Calculated properties

CoTe2, sheet by DFT-LDA → calculated band gap 0.00 eV
tungsten(IV) telluride (WTe₂), two-dimensional crystal by GGA-PBE → calculated band gap 1.11 eV
AlGaPAs [P-4m2], 4 + 4 superlattice by PBEsol+D3(BJ) → calculated band gap 1.06 eV
CsKNa2Au4 [Pmmm], 3 + 3 superlattice by GGA-PBE → calculated band gap 0.00 eV
InGaSSe, two-dimensional crystal, two layers, parallel, Se over a hollow by HSE06@PBE → calculated band gap 1.91 eV
YNiIr [Pma2], 2 + 2 superlattice by GGA-PBEsol → calculated band gap 0.00 eV
Al₂Ga₂SbAs₃ [R3m] by PBE+D3(BJ) → calculated band gap 0.00 eV
Zr₂MoWN₄ [P6̄m2], 1 + 1 superlattice by GGA-PBE → calculated band gap 0.00 eV
GaAlSe₃ [Cc] by GW (G0W0@PBE) → calculated band gap 2.34 eV
PdBrCl [Cc], 1 + 1 superlattice by B3LYP → calculated band gap 2.23 eV
InGaAs2 [P-4m2] by HSE03 → calculated band gap 0.61 eV; vs measured: Ga0.5In0.5As (alloy, F-43m): band gap 0.72 eV (polycrystal, 300 K, direct, n = 5e16 to 2.5e18 cm-3, photoconductivity)
InAl₂N₃ [Imm2] by HSE06@PBE → calculated band gap 2.75 eV